First-principles data

NiPtGe [No. 129] by r²SCAN => calculated band gap Eg 0.0 eV
IrPtBe₂ (110) [No. 225] by GGA-PBE => vacuum work function 5.1 eV